Computed values

| Compound | Symmetry | Functional | Formation energy [eV per atom] |
|---|---|---|---|
| MoAl4 | I4/m, no. 87 | PET-MAD-S 1.6 (machine-learned potential) | -0.29 |
| ZnZrPd2 | P6_3/mmc, no. 194 | DFT (PBEsol) | -0.66 |